Simulation summary

[transition-state theory on HSE06-D3(BJ)//r²SCAN+rVV10] H-terminated Si(110) (one H per top-layer Si atom), SiHCl3 adsorbed, 1.25 nm² supercell (remark: not checked against measurements): base-10 logarithm of the rate constant for desorption of the intact molecule in s⁻¹ at 150 °C = 12.4, base-10 logarithm of the rate constant for desorption of the intact molecule in s⁻¹ at 250 °C = 13.0
[transition-state theory on optB88-vdW//r²SCAN+rVV10] clean ruthenium (0001) surface, tetraisopropoxohafnium adsorbed on a full inhibitor layer of (dimethylamino)trimethylsilane (bound by SiMe3(NMe2) → SiC5H14N* + ½ H2; 1.9 per nm²), 1.57 nm² supercell (remark: not checked against measurements; with estimated vibrations): base-10 logarithm of the rate constant for desorption of the intact molecule in s⁻¹ at 150 °C = 12.0
[transition-state theory on rev-vdW-DF2//r²SCAN+rVV10] amorphous Al2O3 with 7.2 OH per nm², tricarbonyl(cycloheptatriene)molybdenum adsorbed on a full inhibitor layer of acetic acid (bound by AcOH + OH* → C2H3O2* + H2O; 5.4 per nm²), 1.11 nm² cell (remark: not checked against measurements; one patch of a glass that a learned potential made; the reference layer relaxed to a lower form; the slab has a lower form; with estimated vibrations): base-10 logarithm of the rate constant for desorption of the intact molecule in s⁻¹ at 150 °C = 12.3
[transition-state theory on rev-vdW-DF2//r²SCAN+rVV10] amorphous SiO2 with 4.1 OH per nm², Mo(CO)6 adsorbed on a full inhibitor layer of butanoic acid (bound by nPrCOOH + OH* → C4H7O2* + H2O; 3.4 per nm²), 1.45 nm² cell (remark: not checked against measurements; one patch of a glass that a learned potential made; the slab has a lower form; with estimated vibrations): base-10 logarithm of the rate constant for desorption of the intact molecule in s⁻¹ at 150 °C = 12.3
[transition-state theory on rev-vdW-DF2//r²SCAN+rVV10] hydroxylated m-ZrO2(-111), bridging OH coverage 4.5 nm⁻², tetrakis(dimethylamido)hafnium adsorbed on a full inhibitor layer of butylphosphonic acid (bound by BuPO3H2 + OH* → PC4H10O3* + H2O; 4.5 per nm²), 1.33 nm² supercell (remark: not checked against measurements; the reference layer relaxed to a lower form; with estimated vibrations): base-10 logarithm of the rate constant for desorption of the intact molecule in s⁻¹ at 150 °C = 12.9
[transition-state theory on r²SCAN+rVV10] clean tungsten (110) surface, tetrakis(ethylmethylamido)hafnium adsorbed on a full inhibitor layer of ethanol (bound by EtOH → C2H5O* + ½ H2; 6.7 per nm²), less one molecule per cell,, 1.48 nm² supercell (remark: not checked against measurements; the reference layer relaxed to a lower form; with estimated vibrations): base-10 logarithm of the rate constant for desorption of the intact molecule in s⁻¹ at 150 °C = 11.7
[transition-state theory on HSE06-D3(BJ)//r²SCAN+rVV10] 4H-SiC(0001) slab with every top-layer silicon atom terminated by one hydrogen atom, MoOCl4 adsorbed, 0.98 nm² supercell (remark: not checked against measurements; an electron probably moves on adsorption; on the hexagonally stacked one of this polytype's two terraces): base-10 logarithm of the rate constant for desorption of the intact molecule in s⁻¹ at 150 °C = 10.1, base-10 logarithm of the rate constant for desorption of the intact molecule in s⁻¹ at 250 °C = 11.3, base-10 logarithm of the rate constant for desorption of the intact molecule in s⁻¹ at 350 °C = 12.1, base-10 logarithm of the rate constant for desorption of the intact molecule in s⁻¹ at 450 °C = 12.7
[transition-state theory on optB88-vdW//r²SCAN+rVV10] bare Cu(111), HfI4 adsorbed on a full inhibitor layer of butanethiol (bound by BuSH → C4H9S* + ½ H2; 6.1 per nm²), 1.48 nm² cell (remark: not checked against measurements; with estimated vibrations): base-10 logarithm of the rate constant for desorption of the intact molecule in s⁻¹ at 150 °C = 12.3
[transition-state theory on HSE06-D3(BJ)//r²SCAN+rVV10] amorphous Si3N4 with 4.3 NH2 and 4.3 NH per nm², (cyclopentadienyl)tris(dimethylamido)hafnium adsorbed on a full inhibitor layer of benzenethiol (bound by PhSH + NH2* → C6H5S* + NH3; 3.4 per nm²), 1.16 nm² cell (remark: not checked against measurements; one patch of a glass that a learned potential made; the slab has a lower form; with estimated vibrations): base-10 logarithm of the rate constant for desorption of the intact molecule in s⁻¹ at 150 °C = 11.1, base-10 logarithm of the rate constant for desorption of the intact molecule in s⁻¹ at 250 °C = 12.7
[transition-state theory on r²SCAN+rVV10] clean molybdenum (110) surface, bis(tert-butylimido)bis(dimethylamido)molybdenum adsorbed on a full inhibitor layer of ethanol (bound by EtOH → C2H5O* + ½ H2; 5.9 per nm²), less one molecule per cell,, 1.54 nm² supercell (remark: not checked against measurements; the reference layer relaxed to a lower form; with estimated vibrations): base-10 logarithm of the rate constant for desorption of the intact molecule in s⁻¹ at 150 °C = 11.9
[transition-state theory on optB88-vdW//r²SCAN+rVV10] TiN(111):F (one F in each N site of the next layer to grow), tricarbonyl(trimethylenemethane)ruthenium adsorbed, 0.93 nm² supercell (remark: not checked against measurements): base-10 logarithm of the rate constant for desorption of the intact molecule in s⁻¹ at 150 °C = 12.3
[transition-state theory on rev-vdW-DF2//r²SCAN+rVV10] Cu2O(100) model of the Cu native oxide, with 5.6 bridging OH sites per nm², tricarbonyl(trimethylenemethane)ruthenium adsorbed on a full inhibitor layer of butylphosphonic acid (bound by BuPO3H2 + OH* → PC4H10O3* + H2O; 5.6 per nm²), less one molecule per cell,, 1.43 nm² supercell (remark: not checked against measurements; the reference layer relaxed to a lower form; with estimated vibrations): base-10 logarithm of the rate constant for desorption of the intact molecule in s⁻¹ at 150 °C = 12.4
[transition-state theory on ωB97M-V//r²SCAN+rVV10] amorphous Ta2O5 surface with an OH density of 4.7 nm⁻², tricarbonyl(trimethylenemethane)ruthenium adsorbed on a full inhibitor layer of aniline (bound by aniline + OH* → C6H6N* + H2O; 3.9 per nm²), 1.27 nm² supercell (remark: not checked against measurements; one patch of a glass that a learned potential made; the slab has a lower form; with estimated vibrations): base-10 logarithm of the rate constant for desorption of the intact molecule in s⁻¹ at 150 °C = 11.4, base-10 logarithm of the rate constant for desorption of the intact molecule in s⁻¹ at 250 °C = 12.6
[transition-state theory on rev-vdW-DF2//r²SCAN+rVV10] amorphous HfO2 surface with an OH density of 6.7 nm⁻², (cyclopentadienyl)tris(dimethylamido)hafnium adsorbed on a full inhibitor layer of acetic acid (bound by AcOH + OH* → C2H3O2* + H2O; 6.7 per nm²), less one molecule per cell,, 1.19 nm² supercell (remark: not checked against measurements; a better pose may have been missed; one patch of a glass that a learned potential made; with estimated vibrations): base-10 logarithm of the rate constant for desorption of the intact molecule in s⁻¹ at 150 °C = 12.1
[transition-state theory on optB88-vdW//r²SCAN+rVV10] bare (001) face of TiSi2 in the C54 structure (Strukturbericht notation), MoO2Cl2 adsorbed on a full inhibitor layer of ethanol (bound by EtOH → C2H5O* + H*; 5.1 per nm²), 1.57 nm² supercell (remark: not checked against measurements; it binds more strongly between the inhibitors; rates may be too high at low temperature; the slab has a lower form; with estimated vibrations): base-10 logarithm of the rate constant for desorption of the intact molecule in s⁻¹ at 250 °C = 11.3, base-10 logarithm of the rate constant for desorption of the intact molecule in s⁻¹ at 400 °C = 12.5, base-10 logarithm of the rate constant for desorption of the intact molecule in s⁻¹ at 550 °C = 13.2
[transition-state theory on HSE06-D3(BJ)//r²SCAN+rVV10] amorphous TiO2 slab with a surface OH density of 4.1 nm⁻² after a single ligand exchange between Ru(EtCp)2 and O-H* giving O-Ru(EtCp)* and HEtCp, H2 adsorbed, 1.46 nm² supercell (remark: not checked against measurements; includes a rearrangement of the surface; one patch of a glass that a learned potential made; the adsorbed molecule has a nearly broken bond): base-10 logarithm of the rate constant for desorption of the intact molecule in s⁻¹ at 150 °C = 11.5, base-10 logarithm of the rate constant for desorption of the intact molecule in s⁻¹ at 250 °C = 12.3, base-10 logarithm of the rate constant for desorption of the intact molecule in s⁻¹ at 350 °C = 12.8